| formula | symmetry | case | functional | remark | calculated E<sub>g</sub> (direct) [eV] |
|---|---|---|---|---|---|
| trigonal GeSb<sub>4</sub>Te<sub>7</sub> | - | - | rVV10 | doubtful: the gap is so narrow that the bands may be crossed or inverted | 0.141 |
| Ge<sub>11</sub>Si | Cm | - | DFT (PBEsol) | doubtful: the gap is so narrow that the bands may be crossed or inverted | 0.120 |
| Mg<sub>2</sub>CdZn<sub>3</sub>O<sub>6</sub> | P3m1 | -2.4% (11-20) biaxial strain | DFT (PBEsol) | - | 1.396 |
| Pb2ZrSnO6 | P4/mmm | - | HSE06@PBE | - | 3.529 |
| AlGa2PAs2 | Imm2 | - | HSE06@PBE | - | 2.171 |
| CsTlF<sub>2</sub> | P4/mmm | - | HSEsol | - | 4.444 |
| Rb2Te | P63/mmc | at 3 GPa | DFT-LDA | - | 1.748 |
| Cd<sub>2</sub>HgF<sub>6</sub> | P-3m1 | -3% (0001) biaxial strain | AM05 | - | 1.828 |